According to HSE03, the (001) surface of Pd3AsSe in C2/m (19.2 Å film) has a calculated band-gap energy of 0.00 eV. At the PBEsol level, the Co3FeGe (001) surface in No. 63 (7.9 Å thick film) shows a calculated band-gap energy of 0.00 eV. According to HSEsol, SnSTe in No. 11 has a calculated band-gap energy of 0.00 eV. Measurements on NiAl (Pm-3m) find a band gap of 0 eV (CsCl structure, metallic, no gap). According to LDA, B2 nickel monoaluminide has a calculated band-gap energy of 0.00 eV. According to HISS, the (100) surface of Sr2CdSb2 in Cmc21 (7.1 Å film) has a calculated band-gap energy of 1.00 eV. At the HSE06 level, the Cd3LiCsO4 (010) surface in No. 8 (7.5 Å thick film) shows a calculated band-gap energy of 2.43 eV. According to OFR2, Ga3Al3Co5 in No. 44 has a calculated band-gap energy of 0.00 eV. At the PBEsol level, a (110) film of V2Mo (about 11 Å thick, with Si for the outermost V) shows a calculated band-gap energy of 0.00 eV.